Simulation summary

LAK on r²SCAN geometries gives an O atom (bonded to 1 In and 3 Zn; to 2 In and 2 Zn without the defect; 2.90 Å from the defect) at interstitial H (charge -1; as a hydroxyl; nearest metals Zn at 2.2 Å, Zn at 2.2 Å, Zn at 2.6 Å, In at 2.7 Å and In at 2.9 Å) in amorphous In-Zn-O with In:Zn = 1:2 (remark: such values missed their lab check; a learned potential made the glass; it may ionize in a larger cell; metals trap two of the electrons, and in HSE06 such forms are almost never as stable as charge +1) a quadrupole coupling C_Q of ¹⁷O of 1.54 MHz. LAK on r²SCAN geometries predicts that an O atom (bonded to 1 Ga and 2 Zn; 2.61 Å from the defect) at interstitial H (charge -1; as a hydroxyl; nearest metals Zn at 2.4 Å, Zn at 2.4 Å, Ga at 2.5 Å, Zn at 2.9 Å and Zn at 3.1 Å) in amorphous Ga-Zn-O with Ga:Zn = 1:2 (remark: such values missed their lab check; a learned potential made the glass; metals trap two of the electrons, and in HSE06 such forms are almost never as stable as charge +1; includes a lasting rearrangement of the glass) has a quadrupole coupling C_Q of ¹⁷O of 4.75 MHz. LAK on r²SCAN geometries gives an O atom (bonded to 2 Ga and 1 Zn; 3.64 Å from the defect) at an O vacancy holding two H (charge +2; as one H on metal and a hydroxyl; the missing O was bonded to 2 Ga and 1 Zn; nearest metals Ga at 1.7 Å, Zn at 2.0 Å, Ga at 2.5 Å, Zn at 2.9 Å and Ga at 3.1 Å) in amorphous Ga-Zn-O with Ga:Zn = 2:1 (remark: such values missed their lab check; a learned potential made the glass; includes a lasting rearrangement of the glass) a quadrupole coupling C_Q of ¹⁷O of 5.23 MHz. r2SCAN meta-GGA predicts that an O atom (bonded to 3 In and 1 Ga; to 2 In and 1 Ga without the defect; 3.21 Å from the defect) at an O vacancy (charge 0; the missing O was bonded to 2 In and 1 Ga; nearest metals Ga at 1.7 Å, In at 1.9 Å, In at 2.4 Å, In at 3.0 Å and Ga at 3.1 Å) in amorphous In-Ga-O with In:Ga = 2:1 (remark: such values missed their lab check; a learned potential made the glass) has a quadrupole coupling C_Q of ¹⁷O of 3.14 MHz and a field-gradient asymmetry η of 0.22. r2SCAN meta-GGA predicts that an O atom (neighbours Ga at 1.90 Å (which has 4 O), In at 2.05 Å (5 O), In at 2.16 Å (5 O); 2.36 Å from the defect) at interstitial H (charge -1; as H on metal; nearest metals Ga at 1.7 Å, In at 1.9 Å, Ga at 2.9 Å, Ga at 3.0 Å and In at 3.5 Å) in amorphous In-Ga oxide (In:Ga = 1:1) (remark: such values missed their lab check; a learned potential made the glass; usually not the lowest form at this charge) has a quadrupole coupling C_Q of ¹⁷O of 4.71 MHz and a field-gradient asymmetry η of 0.24. LAK on r²SCAN geometries predicts that an O atom (bonded to 1 In, 1 Ga and 2 Zn; 3.12 Å from the defect) at an O vacancy (charge 0; the missing O was bonded to 1 In and 2 Ga; nearest metals Ga at 1.6 Å, Ga at 1.8 Å, In at 2.5 Å, Ga at 3.0 Å and Zn at 3.2 Å) in amorphous In-Ga-Zn oxide (In:Ga:Zn = 1:3:2) (remark: such values missed their lab check; a learned potential made the glass) has a quadrupole coupling C_Q of ¹⁷O of 2.59 MHz. HSE06 on r²SCAN geometries predicts that an O atom (bonded to 2 In and 2 Ga; 3.16 Å from the defect) at an O vacancy holding one H (charge +1; as H on metal; the missing O was bonded to 3 Ga; nearest metals Ga at 1.6 Å, Ga at 2.8 Å, Ga at 2.9 Å, In at 3.1 Å and Ga at 3.5 Å) in amorphous In-Ga oxide (In:Ga = 1:2) (remark: such values missed their lab check; a learned potential made the glass; the sign means little, as η is near 1) has a quadrupole coupling C_Q of ¹⁷O of 1.90 MHz. LAK on r²SCAN geometries predicts that an O atom (bonded to 2 In and 2 Zn; 2.06 Å from the defect) at interstitial H (charge -1; as a hydroxyl; nearest metals In at 2.4 Å, In at 2.6 Å, Zn at 2.7 Å, Zn at 2.7 Å and In at 2.8 Å) in amorphous In-Zn-O with In:Zn = 2:1 (remark: such values missed their lab check; a learned potential made the glass; it may ionize in a larger cell; metals trap two of the electrons, and in HSE06 such forms are almost never as stable as charge +1) has a quadrupole coupling C_Q of ¹⁷O of 2.41 MHz.